Within HSE06 on r2SCAN geometries, a Zn atom (bonded to 4 O; 3.24 Å from the defect) at interstitial H (charge -1; as H on metal; nearest metals Zn at 1.7 Å, Ga at 2.0 Å, Zn at 2.0 Å, Ga at 3.1 Å and Zn at 3.2 Å) in amorphous In-Ga-Zn oxide (In:Ga:Zn = 2:1:2) (remark: such values missed their lab check; a learned potential made the glass; usually not the lowest form at this charge) is found to have a ⁶⁷Zn quadrupole coupling constant (C_Q) of -18.9 MHz.